First-principles data

Calculations on CoLiAsO₄ (Pnma) with r2SCAN+rVV10 yield a magnetic moment of 0.00 μB per atom.